formula  symmetry  case  functional  remark  isotropic ⁸⁷Sr hyperfine coupling a [MHz]  axial ⁸⁷Sr hyperfine coupling b (A∥ = a + 2b) [MHz]
tetragonal SrTiO3  I4/mcm  Ru on Ti's site, charge +2, spin 1, about C1 symmetry, nucleus: Sr with 12 O at 2.65 to 2.86 Å, 3.4 Å from the atom with the most spin  DD-PBE0 on HSE06 geometries  some of the distortion may be the host's own; the isotropic part lacks core polarization  -0.87  -0.20